bare Cu(111), C atom (in CH3In; bonded to 3 H and In) of reacted InMe3 (split into CH3In (on Cu) and 2 × CH3 (on Cu)), coverage 1.14 per nm² / r²SCAN ΔSCF on r²SCAN+rVV10 geometries (remark: not checked against measurements; other products may be lower; the hole is probably overscreened in this small cell; a charge-transfer final state, so the main line may lie higher) / core-level C 1s binding-energy shift (relative to C bonded to 3 H and In in gaseous InMe3, after adding the adsorbate-free surface's work function): -0.58 eV / final-state (screening) part of the C 1s shift (relative to C bonded to 3 H and In in gaseous InMe3, after adding the adsorbate-free surface's work function): -2.07 eV
non-crystalline Ta2O5 with 4.7 surface OH groups per square nanometer, reaction O-H* + Mo(NtBu)2(NMe2)2 → O-Mo(NtBu)(NHtBu)(NMe2)2* (Mo(NtBu)2(NMe2)2 = bis(tert-butylimido)bis(dimethylamido)molybdenum), 1.27 nm² periodic slab model / r²SCAN+rVV10 (remark: this method missed its lab check on barriers; crowded by its periodic images; one patch of a glass that a learned potential made; the slab has a lower form) / transition-state energy (relative to the separated reactants): -1.29 eV
one Rh atom on free-standing graphene with a single C vacancy, at 2% biaxial tension / r²SCAN+rVV10 (remark: not checked against measurements; leaving the opening costs more) / barrier to pass through the sheet from where it lands: 2.86 eV
Gd,Si-codoped polar orthorhombic (Pca2_1) HfO2 with Gd on 6.25% and Si on 3.12% of the cation sites and compensating vacancies on 1.56% of the O sites, fully relaxed, single Hf29Gd2SiO63 SQS / DFT-LDA (remark: not checked against measurements; 4f levels left out) / theoretical band gap (counting any defect levels): 3.92 eV
amorphous Al2SiO5, one Ar atom, at one cell's lowest site, centred 2.48 Å from the nearest atom of the undisturbed glass, closest contact Ar to O 2.80 Å / r²SCAN on r²SCAN+rVV10 geometries (remark: not checked against measurements; a learned potential made the glass; bonds of the glass change; counted from a lower form of the glass) / solution energy (from the free gas, negative if bound): 0.88 eV
freestanding (001)-oriented HfO2 thin film 6 cation layers thick, cut from the ferroelectric orthorhombic Pca2_1 phase, polar axis c, 1×2 cell, with 2 × (OH⁻ added on the positive face and H⁺ added on the negative face), doped with 1 La for Hf and 1 F for O per 52 Å² cell, dopants in the middle layers / r²SCAN on r²SCAN+rVV10 geometries (remark: not checked against measurements; sensitive to the arrangement of H; its sign can depend on which middle layer the dopants took) / change on doping in the vacuum-level step (polarization's positive face minus polarization's negative face): -1.12 eV
cyclo[C(CH2CH3)(O)CCCCH]* → CH3CH2C(C)(O)CHCC* on Ru(10-15) / r²SCAN+rVV10//rev-vdW-DF2 (remark: not checked against measurements) / reaction energy (each species adsorbed separately): -1.08 eV
a-InGaZnO4 at a low density of 5.24 g/cm³, Ga atom (bonded to 4 O; 3.21 Å from the defect) at interstitial H (charge +1; as a hydroxyl; nearest metals Zn at 2.5 Å, In at 2.7 Å, Ga at 3.2 Å, Ga at 3.4 Å and Zn at 3.5 Å) / r²SCAN (remark: such values missed their lab check; a learned potential made the glass) / quadrupole coupling C_Q of ⁷¹Ga: -12.2 MHz / field-gradient asymmetry η: 0.80
diamond cubic Si, substitutional Cr dopant, charge 0, spin 1, about Td symmetry, nucleus: Si with 4 Si at 2.35 to 2.36 Å, 5.95 Å from the atom with the most spin, mean of 12 alike / r²SCAN on HSE06 geometries (remark: may be spin-contaminated) / net spin on the atom (in its Voronoi cell): -0.013 electrons
hydroxylated m-ZrO2(-111) with 4.5 bridging OH/nm², HfCl4 adsorbed on a full inhibitor layer of (dimethylamino)trimethylsilane (bound by SiMe3(NMe2) + H* → SiC3H9* + C2H7N; 3.0 per nm²), 1.33 nm² periodic slab model / r²SCAN+rVV10 (remark: not checked against measurements) / molecular adsorption energy (negative if bound): -0.35 eV
WSi2 in I4/mmm, No. 139, O substituting for Si in an off-center position / RPBE (remark: not checked against measurements) / formation energy relative to that of O's most stable site (extreme W-rich limit, where a native defect costs no energy): 0.00 eV / formation energy relative to that of O's most stable site (extreme Si-rich limit, where a native defect costs no energy): 4.09 eV / formation energy relative to that of O's most stable site (chemical potentials midway between their two extremes): 0.44 eV
hydroxylated α-Al2O3(0001) surface (15.3 bridging OH nm⁻²), reaction O-AlCl2* + H2O → O-AlCl(OH)* + HCl (co-reactant's ligand exchange; following O-H* + AlCl3 → O-AlCl2* + HCl; the grafted Al is bonded to one O and two OH of the surface), 1.37 nm² simulation cell / r²SCAN+rVV10 (remark: the saddle covers only part of the step) / zero-point correction to the activation barrier (from the adsorbed state): -0.04 eV / zero-point correction to the transition-state energy (relative to the separated reactants): 0.08 eV